Simulation summary

With PBEsol, we obtain for a neutral missing germanium atom in GaGeV<sub>6</sub> (Pm-3) (supercell size: 32 atoms) a density of states within about 0.4 eV of the Fermi level of 1.411 states/eV per atom, a net spin moment of the cell of 0.000 μB and a largest spin moment on one atom of 0.000 μB.
Calculations on Zr substituting for Hf in HfTiGe2 (Amm2) (25% Zr) with PBE yield a density of states within about 0.4 eV of the Fermi level of 0.530 states/eV per atom.
Calculations on substitutional gallium on the nickel site in Al<sub>2</sub>NiPt (Pmn2<sub>1</sub>) (25% Ga-doped) with PBE yield a density of states within about 0.4 eV of the Fermi level of 0.333 states/eV per atom.
Calculations on the (110) surface plane of thortveitite-type As<sub>2</sub>Mg<sub>2</sub>O<sub>7</sub> (slab thickness = 15.3 Å) with HSE06@PBE (remark: doubtful: the cells may differ in a second way, such as a distortion that only some of them made, so their differences needn't come from the stated change) yield a calculated band gap of 5.46 eV.
With PBEsol, we obtain for RuNiGe2 (Pmc21) a calculated band gap of 0.00 eV.
Calculations on the (010) surface plane of HgPb<sub>2</sub>Sn (Cm) (slab thickness = 5.1 Å) with PBE yield a density of states at the Fermi level of 0.443 states/eV per atom.
Calculations on a sheet of Bi<sub>2</sub>STe<sub>2</sub> with PBEsol yield an ionization potential of 5.43 eV.
With r²SCAN, we obtain for a sheet of Al3In2GaSe6 (remark: doubtful: it includes the strain energy of another functional's geometry) a formation energy of -0.77 eV/atom.